[transition-state theory on ωB97M-V//r2SCAN+rVV10 with a CCSD(T) cluster correction] α-cristobalite SiO2(101) with 4.9 single silanols per nm², reaction O-H* + SiMe3(NMe2) → O-SiMe2(NMe2)* + CH4 (first ligand exchange), 1.63 nm² cell (remark: r2SCAN+rVV10 missed its lab check on barriers; a higher saddle may lie on the way): log₁₀ of the first-order rate constant for reaction from the adsorbed state, in s⁻¹, at 100 °C = -16.8, log₁₀ of the first-order rate constant for reaction from the adsorbed state, in s⁻¹, at 200 °C = -10.6, log₁₀ of the first-order rate constant for reaction from the adsorbed state, in s⁻¹, at 300 °C = -6.6, log₁₀ of the first-order rate constant for reaction from the adsorbed state, in s⁻¹, at 400 °C = -3.8
[transition-state theory on HSE06-D3(BJ)//r2SCAN+rVV10] otherwise uncovered Si0.5Ge0.5(001)-2×1, commensurate with the silicon lattice at −2.0% strain, reaction Cl* + H* → HCl(g) (recombinative desorption) at neighbouring atoms of two dimers in one row (Si-Cl and Si-H), 2.36 nm² cell (remark: r2SCAN+rVV10 missed its lab check on barriers; one random arrangement of the alloy; the products lie above the transition state; the saddle may be that of another motion): log10 of the rate constant in s⁻¹ at 400 °C = -2.1, log10 of the rate constant in s⁻¹ at 600 °C = 1.7, log10 of the rate constant in s⁻¹ at 800 °C = 4.1, log10 of the rate constant in s⁻¹ at 1000 °C = 5.7
[transition-state theory on HSE06-D3(BJ)//r2SCAN+rVV10 with a ωB97M-V cluster correction] H/Si(110) surface, H-covered everywhere but the reaction site, reaction CH3* + H* → CH4(g) (recombinative desorption) at two top atoms that surface each other across a trough (Si-CH3 and Si-H), 1.25 nm² cell (remark: r2SCAN+rVV10 missed its lab check on barriers): decadic logarithm of the kinetic constant in 1/s from the starting configuration of the reaction path at 400 °C = -10.5, decadic logarithm of the kinetic constant in 1/s from the starting configuration of the reaction path at 600 °C = -5.1, decadic logarithm of the kinetic constant in 1/s from the starting configuration of the reaction path at 800 °C = -1.6, decadic logarithm of the kinetic constant in 1/s from the starting configuration of the reaction path at 1000 °C = 0.7
[transition-state theory on HSE06-D3(BJ)//r2SCAN+rVV10 with a CCSD(T) cluster correction] H-covered silicon (001) surface with 2×1 periodicity, apart from the reaction site, containing one C atom in the nearest like top-layer site not bonded to the reaction site, reaction Cl* + H* → HCl(g) (recombinative desorption) at the two atoms of one dimer (Si-Cl and Si-H), 2.36 nm² cell (remark: r2SCAN+rVV10 missed its lab check on barriers; the products lie above the transition state; the saddle may be that of another motion): log10 of the rate constant in s⁻¹ at 400 °C = -6.9, log10 of the rate constant in s⁻¹ at 600 °C = -2.1, log10 of the rate constant in s⁻¹ at 800 °C = 0.9, log10 of the rate constant in s⁻¹ at 1000 °C = 2.9
[transition-state theory on RPBE//r2SCAN+rVV10] Ta(110) with 3.3 Cl per nm² on its terrace, etch step *TaCl3 + *Cl → TaCl4(g) (the Ta is an adatom, and takes Cl from the terrace), 1.23 nm² cell (remark: not checked against measurements; a structure isn't fully relaxed; its electronic state is in doubt; the products lie above the transition state): log10 of the rate constant for crossing the barrier (in s⁻¹) at 25 °C = 0.5, log10 of the rate constant for crossing the barrier (in s⁻¹) at 250 °C = 5.9, log10 of the rate constant for crossing the barrier (in s⁻¹) at 600 °C = 8.8
[transition-state theory on r2SCAN+rVV10] fluorinated monoclinic ZrO2(-111), with 18.0 F per nm², etch step *ZrF4 + *O + HF(g) + HF(g) → *ZrF4-F + *O-H + HF(g) (HF splitting its H-F bond over ZrF4 and O, with a second HF as the proton's relay), at a site with one Zr that starts bonded to O at 1.97, O at 1.99, O at 2.24, F at 2.02, F at 2.07, F at 2.16 and F at 2.36 Å, 1.33 nm² cell (remark: not checked against measurements; the products lie above the transition state; the surface is metastable, as it has a lower form): base-10 logarithm of the first-order rate constant in s⁻¹ for reaction of the adsorbed reactant at 25 °C = -6.4, base-10 logarithm of the first-order rate constant in s⁻¹ for reaction of the adsorbed reactant at 250 °C = 1.6, base-10 logarithm of the first-order rate constant in s⁻¹ for reaction of the adsorbed reactant at 600 °C = 5.8
[transition-state theory on r2SCAN+rVV10] β-Si3N4(0001) terminated with 6.0 NH2 and 6.0 NH groups per nm², reaction N-SiCl3* + N2H4 → N-SiCl2(NHNH2)* + HCl (co-reactant's ligand exchange; following N-H* + SiCl4 → N-SiCl3* + HCl; the grafted Si is bonded to one NH of the surface), 1.50 nm² cell (remark: this method missed its lab check on barriers; the products lie above the transition state): log₁₀ of the first-order rate constant for reaction from the adsorbed state, in s⁻¹, at 300 °C = 7.5, log₁₀ of the first-order rate constant for reaction from the adsorbed state, in s⁻¹, at 400 °C = 8.3
[transition-state theory on rev-vdW-DF2//r2SCAN+rVV10] Mo(110) with 3.6 Cl/nm² on the terrace, etch step *MoOCl2 + *Cl → MoOCl3(g) (the Mo is an adatom, and takes Cl from the terrace), 1.12 nm² cell (remark: not checked against measurements; a higher saddle may lie on the way; the products lie above the transition state; the saddle may be that of another motion): log10 of the rate constant for crossing the barrier (in s⁻¹) at 25 °C = -0.4, log10 of the rate constant for crossing the barrier (in s⁻¹) at 250 °C = 5.0, log10 of the rate constant for crossing the barrier (in s⁻¹) at 600 °C = 7.9
[transition-state theory on HSE06-D3(BJ)//r2SCAN+rVV10] Ge(111):H (1 H per top Ge), etch step (*Ge)2GeF2 + HF(g) + NH3(g) → (*Ge)GeF3 + *GeH + NH3(g) (HF breaking the Ge-Ge back bond, with NH3 as the proton's relay; once the site has reacted with 1 HF), 1.25 nm² cell (remark: r2SCAN+rVV10 missed its lab check on barriers): base-10 logarithm of the first-order rate constant in s⁻¹ for reaction of the adsorbed reactant at 25 °C = -14.5, base-10 logarithm of the first-order rate constant in s⁻¹ for reaction of the adsorbed reactant at 250 °C = -3.3, base-10 logarithm of the first-order rate constant in s⁻¹ for reaction of the adsorbed reactant at 600 °C = 2.8